{"compound": "tetragonal Ge2 Ta1", "space_group": "I4/mmm, no. 139", "method": "LDA", "DOS within ~0.2 eV of EF [states/eV per atom]": 0.281, "average electron speed at the Fermi level [10⁵ m/s]": 7.775}